Simulation summary

intermetallic UOs$_{2}$ (P6$_{3}$/mmc), (10$\bar{1}$0) facet, film 14.0 angstroms in thickness by HSE06 => work function 4.02 eV
zirconium zinc nitride Zr$_{2}$ZnN (Cmcm), (100) facet, film 4.9 angstroms in thickness by r²SCAN => work function 3.32 eV
Ti4BN2 (Cmcm), neutral Ti vacancy (next to 3 N), 42-atom cell, from the pure elements by r²SCAN => defect formation energy 4.12 eV
intermetallic RuFeIr$_{6}$ (P4/mmm), substitutional osmium on the ruthenium site, 1 out of 4 by PBEsol => density of states within about 0.4 eV of the Fermi level 0.989 states/eV per atom, net spin moment of the cell 0.000 μB, largest spin moment on one atom 2.280 μB
calcium copper fluoride Ca$_{2}$CuF$_{8}$ (C2/m), (100) facet, film 8.9 angstroms in thickness by r2SCAN+SOC => net moment 0.09 μB per atom
intermetallic Hf$_{4}$Zr$_{2}$CoBi$_{2}$ (Amm2) by HSE06 => density of states within about 0.4 eV of the Fermi level 0.502 states/eV per atom
indium gallium aluminum arsenide In$_{3}$Ga$_{2}$Al$_{2}$As$_{7}$ (P1) by LDA => calculated widest gap near the Fermi level 0.282 eV, calculated gap between filled and empty levels 0.282 eV
Zr3In2Al (P4/mmm), Sn substituting for Al, 1 in 4 by HSE06 => density of states within about 0.4 eV of the Fermi level 0.489 states/eV per atom